compound  space group  system  observed  method  remark  result
α-LiAlO2  -  +2.4% [1-100] uniaxial strain  -  RPBE  -  calculated minimum vertical band gap 6.057 eV
Ga7AlAs6Sb2  Pm  -  -  GFN1-xTB (tight binding)  -  mean atomic volume 24.9 Å³/atom
half-Heusler HfCoBi  -  -  -  PBEsol  -  Hill-averaged shear modulus G_H 73.72 GPa; VRH Young's modulus 188.0 GPa; C11 266.9 GPa; C12 75.56 GPa; C44 61.85 GPa
Li2MnSiO4  Fmm2  +0.5% biaxial strain in the (100) plane  -  PBE  -  largest on-site spin moment 4.747 μ_B
TiGeC2  P63mc  -  -  LDA  -  lattice parameter along the a axis 3.232 Å; length of lattice vector c 10.76 Å; density ρ 4.929 g/cm^3; average nearest-neighbor distance 1.982 Å; smallest first-neighbour distance of carbon 1.969 Å; distance from C to its farthest first-shell neighbor 2.043 Å
WN  P63mc  -  WN (phase not stated): formation enthalpy = -24 kJ/mol, or -0.124 eV/atom  PBE  doubtful: it includes the strain energy of another functional's geometry  E_f -0.39 eV per atom
Ba2TiCrO6  P4/mmm  -  -  PBE  -  calculated energy gap 0.00 eV
YInN2  P4/mmm  -  -  RPBE  -  C44 102.5 GPa
CsRbSnCl6  F-43m  -  -  HSE06  -  calculated minimum vertical band gap 3.914 eV
SnC  P3m1  -  -  rVV10  -  mean atomic volume 17.5 Å³/atom
4H-Ge  P6_3/mmc  under +1.8% shear between [1-100] and [11-20]  unstrained Ge (diamond type, Fd-3m): highest zone-centre phonon = 301 cm⁻¹ (Raman scattering)  PET-MAD-S 1.6 (machine-learned potential)  without LO-TO splitting  top zone-centre optical mode 288 cm⁻¹
Ti6PtPd  P4/mmm  -  -  PBEsol  -  density of states within about 0.2 eV of the Fermi energy 1.738 states/eV per atom
tetragonal SrC2  I4/mmm  +2% uniaxial strain along [001]  -  PBEsol  -  strain energy per atom 3.761 meV per atom; uniaxial stress (tension positive) 3.314 GPa
Al2B2N3P  P-6m2  -  -  LDA  doubtful  density of states within about 0.2 eV of the Fermi energy 0.087 states/eV per atom
zinc-blende AlAs  F-43m  -0.75% [111] uniaxial strain  -  GFN1-xTB (tight binding)  -  strain energy per atom 0.371 meV per atom; uniaxial stress (tension positive) -0.731 GPa
GeSi13  R3  -  -  PBEsol  -  E_f 0.00 eV per atom